Calculated properties

When the CuSrO$_6$I (11$\bar{2}$0) surface in P312, #149 (10.3 Å thick film) is calculated with HISS, the CBM depth below vacuum is 5.3 eV. We ran r2SCAN+D3(BJ) on a sheet of PdSe6I2 in P-1 (3 layers) and found that its CBM depth below vacuum is 4.8 eV. We ran vdW-DF-cx on the (110) surface of Ba2Bi2S5 in C2/m (9.7 Å film) and found that its CBM depth below vacuum is 2.6 eV. When the Al$_5$P$_2$As$_3$ (100) surface in C2, #5 (8.8 Å thick film) is calculated with vdW-DF-cx, the CBM depth below vacuum is 4.6 eV. When a neutral Te vacancy (site 6 of 6) in a sheet of InGa2Te3 (36-atom cell) is calculated with DFT-HSE06, the CBM depth below vacuum is 4.0 eV. When the (11-20) surface of ZnAlPS in R3m (9.6 Å film) is calculated with DFT-HSE06, the CBM depth below vacuum is 3.8 eV. When a sheet of MnNiS4 in C2/m (1 layer) is calculated with DFT-r2SCAN, the CBM depth below vacuum is 5.8 eV. We ran DFT-HSE06 on the Pb$_2$MgS$_2$Se (11$\bar{2}$0) surface in P3m1, #156 (6.1 Å thick film) and found that its CBM depth below vacuum is 3.7 eV. When the cesium tetrabromogallate (100) surface in Pnma, #62 (12.2 Å thick film) is calculated with r2SCAN+D4, the CBM depth below vacuum is 3.0 eV. When the Cd$_3$MgSSe$_3$ (010) surface in Cm, #8 (6.4 Å thick film) is calculated with PBEsol+D3(BJ), the CBM depth below vacuum is 4.0 eV. We ran vdW-DF-cx on the (11-20) surface of ScBN2 in P3m1 (6.1 Å film) and found that its CBM depth below vacuum is 1.2 eV. When the ZnHg$_2$STe$_2$ (100) surface in I$\bar{4}$m2, #119 (10.9 Å thick film) is calculated with r2SCAN+D3(BJ)-ATM, the CBM depth below vacuum is 4.4 eV. When the zirconium(IV) sulfide (001) surface in Fd$\bar{3}$m, #227 (12.9 Å thick film) is calculated with DFT (LDA), the CBM depth below vacuum is 5.6 eV. We ran sX-LDA on the InSb$_2$Se (010) surface in P$\bar{1}$, #2 (13.9 Å thick film) and found that its CBM depth below vacuum is 4.2 eV. When the Cd$_2$MgS$_2$Te (11$\bar{2}$0) surface in P3m1, #156 (4.2 Å thick film) is calculated with DFT-r2SCAN, the CBM depth below vacuum is 3.3 eV. We ran DFT-r2SCAN on the ZnHg$_2$Te$_3$ (11$\bar{2}$0) surface in P3m1, #156 (4.5 Å thick film) and found that its CBM depth below vacuum is 3.5 eV.